Computed values

Crystal, System, Theory, Remark, Result
"clean Si(001)-2×1, with its top layer of Ge", "neutral N atom on Si's site, 2.36 nm² cell", rev-vdW-DF2//r2SCAN+rVV10, r2SCAN+rVV10 missed its lab check; includes a rearrangement of the surface, "segregation energy from layer 9 to layer 2, negative if favorable -1.13 eV; layer-9-to-layer-3 segregation energy, inter-row position, negative values favour segregation -0.13 eV; E(layer 3, under a dimer row) − E(layer 9) -1.21 eV; E_seg(9→4), inter-row site, negative = favourable -0.14 eV; E(layer 4, under a dimer row) − E(layer 9) -1.09 eV; ΔE(9→6), negative when favorable -0.06 eV"
transition state of the gas-phase ligand exchange Ta((CH3)3CN)(N(CH3)2)3 + SiH2Cl2 → Ta((CH3)3CN)(N(CH3)2)2Cl + SiH2ClN(CH3)2, "singlet path, step 2 of 2", ωB97X-D3(BJ), -, unsigned imaginary frequency ν_i 152 cm⁻¹; sum of Hirshfeld charges on the atoms of the first reactant 0.19 e